SiSiSi adsorbed on the Ru (10-15) facet by rev-vdW-DF2 (remark: an adsorbate's atoms are at most weakly bonded to each other; some starts fell apart, so it may be short-lived) => net Bader charge of the adsorbate 0.87 e, Δφ on adsorption at 1.35 nm² per adsorbate 0.13 eV, highest harmonic wavenumber of the adsorbate 285 1/cm
diamond-cubic Ge in Fd-3m, Ga_Ge center, charge -1 by HSE06 => d_Ga–Ge (4 nearest Ge) 2.43 Å, Ga–Ge bond-stretching stiffness for each of the 4 Ge atoms closest to Ga 7.0 eV/Å²
M-phase (P21/c) HfO2 (010) film with 6 layers of metal ions and vacuum on both sides, at +1.5% biaxial strain, bare by r2SCAN+rVV10 (remark: not checked against measurements) => cation interlayer distance d_1,2, counted from the surface and averaged over the two sides of the slab 2.349 Å, cation interlayer distance d_2,3, counted from the surface and averaged over the two sides of the slab 2.613 Å, cation interlayer distance d_3,4, counted from the surface and averaged over the two sides of the slab 2.539 Å
clean (110) surface of molybdenum, reaction MoO2Cl2 → MoO2Cl* + Cl* at a full inhibitor layer of 1,3-dimethylimidazol-2-ylidene (bound by IMe → C5H7N2* + ½ H2; 2.6 per nm²), less one molecule per cell,, 1.54 nm² cell by r2SCAN+rVV10 (remark: not checked against measurements; a structure isn't fully relaxed; from a constrained structure, not a true saddle; its electronic state is in doubt) => saddle-point energy relative to the isolated reactants -4.32 eV
reaction (EtCp)* → cyclo[C(CHCH3)CHCHCHCH]* + H* on Ru/Si-terminated CsCl-type RuSi(110) by r2SCAN+rVV10//rev-vdW-DF2 (remark: the same calculation in rev-vdW-DF2 missed its lab check) => activation energy from the adsorbed reactant 0.62 eV
reaction Ir(CH2CHCH2)3(g) + 51/4 O2(g) → Ir(s) + 9 CO2(g) + 15/2 H2O(g) by ωB97M-V with measured sublimation enthalpies (remark: this method missed its lab check) => Δ_rH(298 K) -56.81 eV
amorphous indium gallium zinc oxide with an atomic ratio of In:Ga:Zn = 1:1:2, Zn atom (neighbours O at 1.86, 1.90 and 1.96 Å; nearest metal Zn at 2.72 Å; 2.11 Å from the defect) at an O vacancy (charge +2; the missing O was bonded to 2 In and 2 Zn; nearest metals Zn at 2.1 Å, In at 2.1 Å, In at 2.5 Å, Zn at 2.7 Å and Zn at 3.3 Å) by HSE06 on r2SCAN geometries (remark: such values missed their lab check; a learned potential made the glass) => C_Q(⁶⁷Zn) 46.7 MHz, η (EFG) 0.68
amorphous indium gallium zinc oxide with an atomic ratio of In:Ga:Zn = 3:2:1, O atom (bonded to 2 In and 1 Ga; to 2 In, 1 Ga and 1 Zn without the defect; 2.56 Å from the defect) at interstitial H (charge -1; as H on metal; nearest metals Ga at 1.8 Å, In at 2.0 Å, Zn at 2.4 Å, In at 2.5 Å and Ga at 2.8 Å) by LAK on r2SCAN geometries (remark: such values missed their lab check; a learned potential made the glass; usually not the lowest form at this charge; includes a lasting rearrangement of the glass) => NQCC C_Q for ¹⁷O 2.98 MHz
isolated neutral S–W diatomic system, lowest electronic state found, positive if the W end is positive by scalar-relativistic r2SCAN => dipole moment at R = 2 Å 2.96 D
β-ZrF4(100) slab, reaction ZrH* + F* + H2(g) → ZrH2* + HF(g) at a top Zr atom (originally bonded to 6 F), 1.54 nm² cell by r2SCAN+rVV10 (remark: not checked against measurements) => reaction energy ΔE for taking up the ligand 2.19 eV
PdBaSb2 in Cmcm, r2SCAN structure, axes a < c < b by LAK (remark: without dispersion, so weakly bound layers or chains may lie too far apart) => ballistic conductance per unit area across the (111) plane 0.307 ×10¹⁵ S/m²
β-Ga2O3 in C2/m, F on O's site next to N on O's site, charge +1, spin 1/2, on the O site with 3 Ga at a mean 1.91 Å and the O site with 3 Ga at a mean 1.87 Å, about C1 symmetry, nucleus: Ga with 3 O at 1.83 to 1.86 Å and 1 N at 1.89 Å, 1.89 Å from the atom with the most spin by DD-PBE0 on HSE06 geometries (remark: the isotropic part lacks core polarization) => gallium-69 contact hyperfine constant -119 MHz, b(⁶⁹Ga) (axial hf term, A∥ = a + 2b) 2.89 MHz
alpha-quartz SiO2, Mg_Si center, charge -1, spin 1/2, about C1 symmetry, nucleus: Mg with 4 O at 1.84 to 2.01 Å, part of the defect, 2.01 Å from the atom with the most spin by DD-PBE0 on HSE06 geometries (remark: HSE06, which gave the structure, may spread the hole too far; the isotropic part lacks core polarization) => ²⁵Mg Fermi contact term a_iso 2.51 MHz, anisotropic ²⁵Mg hyperfine coupling constant b (A∥ = a + 2b) -0.28 MHz
O-site vacancy in 3:1 In:Ga amorphous oxide (cation atomic ratio), 180-atom sample no. 5, Fermi level at the conduction band minimum, against ½O2 by r2SCAN (remark: a learned potential made the glass; not checked against measurements; corrected for the glass's own relaxation) => combined formation (lowest) and long-range migration energy, E_f + E_b, in the +2 charge state 2.43 eV
Si(111):H with one H per top Si, etch step (*Si)GeCl3 + HF(g) → *SiH + GeCl3F(g) (HF breaking the last Ge-Si back bond), 1.15 nm² cell by HSE06-D3(BJ)//r2SCAN+rVV10 (remark: not checked against measurements) => adsorption energy E_ads prior to reaction, with negative values for exothermic adsorption -0.22 eV, E_rxn, isolated reactants to isolated products 0.63 eV, final-state energy before desorption, relative to the separated reactants 0.28 eV, E_des(product) 0.35 eV
rutile-type TiO2 with 1 Sn substituted for Ti per 8 formula units, (101) film clamped to the lattice of SnO2, space group P1, the ideal rutile cell's axes, single domain at 0 K and fixed strain by r2SCAN+rVV10 with PBEsol's Born charges and ε∞ (remark: this method missed its lab check; for one orientation of the dopants; the cell is polar, so this may be a frozen ferroelectric's response; undoped rutile TiO2 comes out much too soft) => avg. static dielectric constant κ 103, static dielectric constant ε_s normal to the film plane 116, static k-value in the a direction 90.2, static ε_r along b 85.7, c-axis static dielectric constant 133